Simulation summary

We ran r2SCAN+rVV10 on monoclinic Cd3 Cl2 I1 N1 (Pm) and found that its average distance from the Cd site to the atoms in its nearest-neighbour shell is 2.152 Å.